According to HSE06-D3//r2SCAN+rVV10, SiH4 adsorbed on bare monoclinic ZrO2(001) (coverage 0.93 per nm², reacted: split into SiH3 (on O and Zr) and H (on Zr), 1 Si-H bond opened) (remark: not checked against measurements; the surface is metastable, as it has a lower form; other products may be lower) has a reactive adsorption energy from the gas (negative if exothermic) of -2.05 eV.
According to ωB97M-V//ωB97X-D3(BJ), gaseous InHI (name: hydridoiodoindium) has an energy of the relaxed cation relative to the cation at the neutral geometry of -0.99 eV and an anion relaxation energy (E_relaxed − E_neutral geometry) of -0.58 eV.
According to DFT (r2SCAN), Pca2₁ HfO2 with 6.25% Y on cation sites, compensated by vacancies on 1.56% of O sites (zero stress, single Hf30Y2O63 SQS cell, homogeneous polarization switching with polar and spacer layers interchanged) (remark: not checked against measurements; another path to the same state is lower) has a ferroelectric switching energy barrier of 69.2 meV per formula unit.
According to optB88-vdW//r2SCAN+rVV10, GeH4 adsorbed on H-terminated Si(110) (one H per top-layer Si atom) (slab cell with a surface area of 1.25 nm²) (remark: not checked against measurements) has an adsorption energy of the intact molecule, negative when bound of -0.21 eV.
According to RPBE//r2SCAN+rVV10, the etch step *HfCl + HCl(g) → *HfCl-Cl + H (on 1 O) (HCl splitting its H-Cl bond; once the site has reacted with 1 HCl) on clean monoclinic HfO2(001) surface (A = 1.06 nm² per surface cell) (remark: not checked against measurements; the surface is metastable, as it has a lower form) has an activation barrier relative to the adsorbed state of 0.28 eV, a relative energy of the transition state, with the separated reactants as zero of 0.46 eV, an activation barrier in the reverse direction of 0.62 eV and a largest cumulative energy rise between any state and a later one on the reaction pathway of 0.46 eV.
At the LAK on r2SCAN geometries level, a Zn atom (bonded to 4 O; to 5 O without the defect; 3.69 Å from the defect) at interstitial H (charge +1; as a hydroxyl; nearest metals In at 2.4 Å, In at 2.6 Å, Ga at 2.9 Å, Ga at 3.0 Å and Zn at 3.2 Å) in InGaZnO4 (amorphous, low density, 5.24 g/cm³) (remark: such values missed their lab check; a learned potential made the glass) shows a C_Q(⁶⁷Zn) of 15.7 MHz.
At the DFT (r2SCAN) level, a vacancy of S next to interstitial H in 2H-WS2 (P63/mmc) (2H polytype, at the measured lattice, charge +1, C3v symmetry) shows an average distance between the defect H atom and 3 neighboring W atoms of 2.043 Å and a total spin moment m_spin of 0 μ_B.
According to r2SCAN+rVV10, the reaction NH3(g) → N(surface) + 3/2 H2(g) on N-covered Cu(100) at a coverage of 1.0 N atoms/nm², starting from the clean surface (A = 1.01 nm² per surface cell) (remark: this method missed its lab check) has a mean ΔE_rxn from zero up to this coverage of 1.17 eV.
According to harmonic transition-state theory on rev-vdW-DF2, the dissociation of adsorbed BO into adsorbed B and O on Al/Sc-terminated Al3Sc(111) (remark: this method missed its lab check on barriers; the saddle has no imaginary mode on a rigid slab; the surface itself rearranges) has a log₁₀ of the forward rate constant k_f (s⁻¹) at 200 °C of 7.4, a log₁₀ of the forward rate constant k_f (s⁻¹) at 300 °C of 8.3 and a log₁₀ of the forward rate constant k_f (s⁻¹) at 400 °C of 9.0.
According to transition-state theory on optB88-vdW//r2SCAN+rVV10, the reaction [C5H7O2]* + Ru(EtCp)2 → EtCp* + [C5H7O2]Ru(EtCp)* (Ru(EtCp)2 = bis(ethylcyclopentadienyl)ruthenium) at a full inhibitor layer of acetylacetone (enol) (bound by Hacac → C5H7O2* + ½ H2; 3.4 per nm²) on TiN (100), bare (cell footprint 1.78 nm², gas pressure set to 10 Pa) (remark: not checked against measurements; a structure isn't fully relaxed; a surface atom is drawn up, over an unknown barrier; from a constrained structure, not a true saddle; its electronic state is in doubt; the final products' energy is unknown; with estimated vibrations) has a log10 of net reaction events per site per second at 150 °C, disregarding competing reactions of -84.2, a log10 of net reaction events per site per second at 250 °C, disregarding competing reactions of -68.3 and a log10 of net reaction events per site per second at 350 °C, disregarding competing reactions of -57.5.
According to RPBE, interstitial C at the 52.2° Σ75 asymmetric GB in bcc Mo with (3 -4 0)/(2 -11 10) planes (MLIP stability rank 102/140 (rank 1 most stable), solute coverage 0.67 atoms/nm²) (remark: not checked against measurements) has an energy of segregation from the most favorable bulk Mo site (negative for exothermic segregation) of -0.42 eV.
At the B3LYP-D4/C-PCM with no outer waters level, the [Fe(C2H3N3)(OH)(H2O)4]²⁺ complex in water (octahedral, sextet, ligand bound by 1 ring N, protonated at ring N; ligand, in any protonation state: 1,2,4-triazole) shows a highest harmonic vibrational frequency of 3817 cm⁻¹.
According to HISS, an O vacancy close to the interface of a HfO2/SiO2 gate stack on Si0.75Ge0.25(001) biaxially strained to match Si (2.6 Å into the amorphous SiO2 from interface 1, the upper (001) face of Si0.75Ge0.25 against SiO2, total charge 0, reaction: among the atoms of Si-Si + H2, a step that breaks H-H and forms Hf-O, Si-H and Si-H) (remark: one path at one site in one model; the reactants have a lower arrangement; not checked against measurements) has an IS energy referenced to the separated reactants, neutral site and gas-phase H2 of 0.27 eV.
According to ωB97M-V/SMD//B3LYP-D4 with no outer waters, the aqueous conversion of [Zn(C2H3O2)2(H2O)4] (octahedral, singlet, ligand bound by 2 carboxyl O) to [Zn(C2H3O2)2(H2O)2] (octahedral, singlet, ligand bound by 4 carboxyl O) (balanced by liquid water; ligand, in any protonation state: acetate) (remark: not checked against measurements) has a standard Gibbs energy difference (products − reactants) at 25 °C of -11.4 kJ/mol.
According to transition-state theory on rev-vdW-DF2//r2SCAN+rVV10, the reaction BuSH → SBu* + H* (by S-H scission, opening one of the surface's Si-O bonds; BuSH = butanethiol) on SiO2 (amorphous, Si-CH3 surface density 4.1/nm²) (cell footprint 1.45 nm², gas pressure set to 10 Pa) (remark: this method missed its lab check on sticking probabilities; may include the release of crowding strain; one patch of a glass that a learned potential made; the slab may have a lower form) has an Arrhenius parameter E_a for the rate constant from the adsorbed state at 250 °C of 1.14 eV, a log10 k_fwd (k_fwd in s⁻¹, adsorbed reactant) at 250 °C of 0.6, a log10 of the reverse rate constant in s⁻¹ at 250 °C of 7.7 and a log₁₀ of the forward reaction rate per surface site (s⁻¹) at 250 °C, back reaction ignored of -7.5.
At the PBE0-D3(BJ) level, the gas-phase reaction GeMe2(NH2)2 → GeMe2(NH2) + NH2 shows a Ge-L bond length in the reactant (L = leaving ligand, bound through N) of 1.848 Å, a total WMBO to the leaving ligand of 0.85, a relaxed force constant of the breaking bond of 298 N/m, a q_Bader(LG), reactant (LG = leaving group) of -0.57 e and an electronic bond dissociation energy without fragment relaxation of 371 kJ/mol.
At the DFT (r2SCAN) level, Ru at the [1-10]-tilt Σ11 (113) symmetric grain boundary in fcc Rh (with 1.19 solute atoms per square nanometre) (remark: this method missed its lab check; the solute's site lies off the boundary plane) shows a minimum segregation energy over all sites, relative to the most stable bulk Rh site (negative if bound) of -0.01 eV.
According to HSE06 ΔSCF on r2SCAN geometries, Zr on In's site in bixbyite In2O3 (Ia-3) (charge +1, on the In site with 6 O at 2.13 to 2.23 Å, atom: O with 1 Zr at 2.10 Å and 3 In at 2.19 to 2.30 Å, 2.1 Å from the defect) (remark: such values missed their lab check) has a binding-energy shift of the O 1s photoemission peak from its position in the defect-free material of 0.60 eV.
At the PBE0-D3(BJ) level, the gas-phase reaction GaH2Cl → GaH + HCl shows a magnitude of the imaginary frequency at the transition state of 922 cm⁻¹, a d(Ga-H) of the breaking bond in the transition state of 1.649 Å, a d(Ga-Cl) of the breaking bond in the transition state of 2.599 Å and a d_TS(Cl-H), forming bond of 1.653 Å.
According to rev-vdW-DF2, CH3CH2CH2CH3 adsorbed on Si-terminated ZrSi2(021) (axes c < a < b) has a ZPE change on adsorption of 0 eV, a q_ads (Bader) of -0.07 e, a work-function difference between the surface with and without the adsorbate, one adsorbate per 0.92 nm² of -0.15 eV and an ω_max of the adsorbate (harmonic) of 2996 cm⁻¹.
According to r2SCAN molecular dynamics, one impact of a neutral 14 eV Ar atom on graphite(0001) surface (angle to normal: 45°, impact parameters: 1.90 Å and 1.47 Å (two top-layer C atoms), slab temperature: 0 K, depth origin: topmost host atom, positive downward) (remark: one trajectory, not a mean) has a distance from the projectile to the nearest atom at 1.3 fs of 3.46 Å, a distance from the projectile to the nearest atom at 9.2 fs of 2.94 Å, a distance from the projectile to the nearest atom at 17.2 fs of 2.50 Å, a distance from the projectile to the nearest atom at 25.5 fs of 2.26 Å, a distance from the projectile to the nearest atom at 34.8 fs of 2.18 Å and a distance from the projectile to the nearest atom at 39.1 fs of 2.09 Å.
According to harmonic transition-state theory on optB88-vdW//rev-vdW-DF2, CH3* + SiI3* formation from SiI3CH3* on the (210) plane of TiSi with a terminating Si layer (unit cell edges b < c < a) (remark: the same calculation in rev-vdW-DF2 missed its lab check on barriers; an adsorbate has partly split; only an estimate, as no saddle converged; further bonds break past the saddle) has a log₁₀ of the forward rate constant k_f (s⁻¹) at 200 °C of 0.6, a log₁₀ of the forward rate constant k_f (s⁻¹) at 300 °C of 2.8, a log₁₀ of the forward rate constant k_f (s⁻¹) at 400 °C of 4.4 and a common logarithm of the rate constant of the back reaction in s⁻¹ per site, at 300 °C and unit coverages of 3.2.
According to transition-state theory on r2SCAN+rVV10, bis(ethylcyclopentadienyl)ruthenium adsorbed on a full inhibitor layer of butanethiol (bound by BuSH → C4H9S* + ½ H2; 6.1 per nm²), less one molecule per cell, on bare (0001) face of cobalt (slab cell with a surface area of 1.47 nm²) (remark: not checked against measurements; with estimated vibrations) has a log10 of the molecular desorption rate constant in s⁻¹ at 150 °C of 12.6.
At the scalar-relativistic Hartree-Fock level, an isolated pair of neutral Fe and Hg atoms (lowest electronic state found, relative to the separate atoms) (remark: not checked against measurements) shows a two-body interaction energy at 0.8 Å separation of 451.7 eV, a two-body interaction energy at 0.9 Å separation of 277.8 eV, a two-body interaction energy at 1 Å separation of 178.1 eV, a two-body interaction energy at 1.1 Å separation of 117.9 eV, a two-body interaction energy at 1.2 Å separation of 79.86 eV and a two-body interaction energy at 1.3 Å separation of 55.06 eV.
According to r2SCAN ΔSCF on r2SCAN+rVV10 geometries, a surface As atom (bonded to H and 3 Ga; 0.4 Å below the adsorbate-free surface's top heavy atom) beside reacted HBr (split into Br (on Ga) and H (on As)) on clean GaAs(110) slab (adsorption density 0.74 nm⁻²) (remark: its lab check passed, but had no case like this; other products may be lower) has a ΔE_B(As 3d5/2) relative to the substrate line of 0.82 eV, an As 3d5/2 XPS shift due to initial-state effects, measured from the substrate's own peak of 0.47 eV and an As 3d5/2 core-level shift from the substrate line (final-state part only) of 0.35 eV.
At the ωB97M-V//ωB97X-D3(BJ) level, Mg(SiH3)Cl⁺ → Mg(SiH3)⁺ + Cl (gas phase) (remark: not checked against measurements) shows an energy change on dissociation at 0 K of 2.20 eV.
At the transition-state theory on r2SCAN+rVV10 level, the reaction MoCl5 → MoCl4* + Cl* at a full inhibitor layer of aniline (bound by aniline + OH* → C6H6N* + H2O; 3.9 per nm²), less one molecule per cell, on amorphous Ta2O5 with 4.7 OH per nm² (1.27 nm² cell, gas at 10 Pa) (remark: not checked against measurements; an unconfirmed saddle; one patch of a glass that a learned potential made; the adsorbed precursor is ionized, so this holds only at about one per cell; the slab has a lower form; with estimated vibrations) shows a log10 of the frequency factor for reaction of the adsorbed molecule in s⁻¹ at 400 °C of 12.0 and a log10 k_fwd (k_fwd in s⁻¹, adsorbed reactant) at 400 °C of 7.3.
At the LAK on r2SCAN geometries level, a Zn atom (bonded to 4 O at 1.94 to 2.03 Å) in amorphous InGaZnO_x (In/Ga/Zn molar ratio 1/1/4) (no defects, quench #3) (remark: such values missed their lab check; a learned potential made the glass) shows a C_Q(⁶⁷Zn) of -15.5 MHz.
According to r2SCAN-D4//rev-vdW-DF2, solid Ga(C6H15N)Cl3 (C6H15N has SMILES CCN(CC)CC) (molecular crystal, space group Pna21, 4 formula units per primitive cell, hypothetical packing copied from the Al analogue, an ordered model of a disordered crystal) (remark: the same calculation in rev-vdW-DF2 missed its lab check on differences between like compounds) has a sublimation energy excluding zero-point and thermal contributions of 103.6 kJ/mol, an estimated sublimation enthalpy ΔH_sub at 298 K (static ΔE_sub − 2RT) of 98.7 kJ/mol and a D4 vdW part of the vibrationless sublimation energy of 51.4 kJ/mol.
According to PBE0-D3(BJ)/SMD//B3LYP-D4, the aqueous cleavage of the Si-O bond of Si(CH3)3-OSi(OH)3 (a cluster model of a silylated oxide or low-k film) by H3PO4 with H3O⁺ (3 additional explicit water molecules, 1 M preassociated etchant, direct pathway without adduct formation) (remark: this method missed its lab check; the change with temperature is unreliable) has a log10 k (Eyring, per bond, k in s⁻¹, 80 °C, 1 M preassociated etchant) of -3.5 and a log10 k (Eyring, per bond, k in s⁻¹, 160 °C, 1 M preassociated etchant) of -2.3.
According to (RPA+rSE)@PBEsol//r2SCAN+rVV10, the reaction HCl(g) → HCl(surface, split or whole) on initially bare a-Al2O3 with 7.2 HCl adsorbed per nm² (A = 1.11 nm² per surface cell) (remark: not checked against measurements; a rebuilt layer, which a real surface needn't reach; one patch of a glass that a learned potential made) has a mean ΔE_rxn from zero up to this coverage of -1.18 eV.
At the PBE0-D3(BJ)//ωB97X-D3(BJ) level, the CHF2CF2O + CF3CH2 dissociation channel of the isolated CF3CH2OCF2CHF2 molecule (parent molecule: 1,1,2,2-tetrafluoroethyl 2,2,2-trifluoroethyl ether) (remark: not checked against measurements) shows a bond dissociation energy (BDE) at 0 K of 3.70 eV.